Calculated properties

Compound	Case	Functional	Remark	Result
bare Ru(0001) surface	reaction Ru(acac)3 → C15H20O6Ru* + H* (by C-H scission; Ru(acac)3 = tris(acetylacetonato)ruthenium), 1.57 nm² of surface per supercell	RPBE//r2SCAN+rVV10	r2SCAN+rVV10 missed its lab check on barriers	E_TS relative to the separated reactants 1.44 eV
TiN(100) (clean surface)	reaction Ru(tmm)(CO)3 → Ru(tmm)(CO)2* + CO* (Ru(tmm)(CO)3 = tricarbonyl(trimethylenemethane)ruthenium) at a full inhibitor layer of 1,2-ethanedithiol (bound by ethanedithiol → C2H5S2* + ½ H2; 3.4 per nm²), 1.78 nm² of surface per supercell	r2SCAN+rVV10	an unconfirmed saddle; the reference layer relaxed to a lower form	q_Bader of the reacting Ti atom at the transition state 1.87 e; q_Bader of the reacting Ru atom at the transition state 0.85 e; q_Bader of the reacting C atom at the transition state 1.08 e
HfO₂(1̄11) (monoclinic, hydroxylated, terminal OH 2.3/nm², bridging OH 2.3/nm²)	reaction [C4H9S]* + MoO2Cl2 → Cl* + [C4H9S]MoO2Cl* at a full inhibitor layer of butanethiol (bound by BuSH + OH* → C4H9S* + H2O; 3.8 per nm²), less one molecule per cell,, 1.31 nm² of surface per supercell	optB88-vdW//r2SCAN+rVV10	not checked against measurements; in the adsorbed product the ligand only bridges to the surface	energy change of reaction from isolated reactants to adsorbed products -1.71 eV
model Ru native oxide: disordered RuO₂ overlayer on Ru(0001), 3.8 OH per nm²	reaction O-H* + Ru(EtCp)2 → O-Ru(EtCp)* + EtCpH (Ru(EtCp)2 = bis(ethylcyclopentadienyl)ruthenium) at a full inhibitor layer of acetylacetone (enol) (bound by Hacac + OH* → C5H7O2* + H2O; 2.5 per nm²), less one molecule per cell,, supercell area 1.57 nm², p_gas = 10 Pa	transition-state theory on rev-vdW-DF2//r2SCAN+rVV10	not checked against measurements; from a constrained structure, not a true saddle; its electronic state is in doubt; one patch of a glass that a learned potential made; with estimated vibrations	Arrhenius activation energy E_a with the adsorbed state as initial state, T = 250 °C 2.23 eV; log10 of the first-order rate constant for reaction of the adsorbed species, in s⁻¹, at 250 °C -8.8; log10(k_rev/s⁻¹) at 250 °C 7.2; log10 γ (γ = reaction probability per collision) at 250 °C -17.5